First-principles data

| compound | space group | theory | volume [Å³ per atom] |
|---|---|---|---|
| Sc₃SnO | Pm3̄m | SCAN | 17.4 |